When LuMn2Sn2 in I4/mmm (-4.5% biaxial strain in the (100) plane, other dimensions held) is calculated with HISS (remark: not the ground state; doubtful), the electronic density of states near the Fermi level (within about 0.2 eV) is 0.465 states/eV per atom, the maximum spin magnetic moment on a single atom is 4.380 μB, the strain energy is 47.15 meV/atom and the half-trace of the in-plane stress tensor (compression negative) is -8.017 GPa.
When AsTe in Fm$\bar{3}$m is calculated with GGA-PBEsol, the V/N is 25.0 A^3/atom.
When FeCo2Pb in Fm-3m is calculated with SevenNet-0 (machine-learned potential), the bulk modulus B is 163 GPa.
When Sc$_{2}$Ti$_{2}$BiSb in I4mm is calculated with r²SCAN, the lattice parameter along the a axis is 4.074 Å, the cell length c is 15.56 Å, the density ρ is 6.641 g/cm3 and the avg. NN distance r$_{NN}$ is 2.912 Å.